Compound	Symmetry	Functional	Mean atomic volume [A^3/atom]
ZnNi2GeO5	Cmcm	r2SCAN+U	10.0